Simulation summary

| Crystal | Space group | Method | Remark | Result |
|---|---|---|---|---|
| MoCo5Pt6 | #71 | MS-B86bl | doubtful: it includes the strain energy of another functional's geometry | formation energy from the elements -0.21 eV/atom |
| Pt2NiCu9 | #65 | DFT (PBEsol) | - | average volume per atom 11.9 Å³ per atom |